* C₆H₄Br₂O₂Se (space group Pc), at 0.5 GPa: MS-B86bl (remark: doubtful) harmonic average of the effective mass of holes over crystal directions 4.718 m₀
* sodium silver vanadium telluride (NaAg₃VTe₄) (space group P4̄3m): SevenNet-l3i5 (machine-learned potential) frequency of the lowest Γ-point optical mode (negative values denote imaginary frequencies) -28.03 cm^-1
* HfSiO₄ (space group Cmmm), on the lattice of TiSiO4: AM05 electron effective mass m* 0.59 m₀
* palladium silver fluoride (PdAgF₄) (space group C2/m): DFT (PBEsol) frequency of the lowest Γ-point optical mode (negative values denote imaginary frequencies) 42.08 cm^-1
* magnesium palladium phosphide (Mg₂Pd₅P₂) (space group P4/mmm): DFT (PBEsol) volume per atom 15.1 A^3/atom
* platinum phosphide (Pt₂P) (space group P4/mmm): MACE-MPA-0 (machine-learned potential) volume per atom 16.0 A^3/atom
* copper indium iodide (CuInI₄) (space group C2/m), at 8 GPa: rev-vdW-DF2 volume per atom 27.1 A^3/atom
* Hf₂NbSe₃Te₃ (space group P3m1), -1% biaxial strain in the (0001) plane: r2SCAN+rVV10 cell length a 3.718 Å, c lattice constant 19.75 Å, density 7.512 g/cm3, average nearest-neighbor distance 2.732 Å, shortest bond length from Se to its first coordination sphere 2.627 Å, first-shell Se bond distance (max.) 2.661 Å